First-principles data

[SevenNet-0 (machine-learned potential)] MgZn3S4 (R3m): volume = 20.9 Å³/atom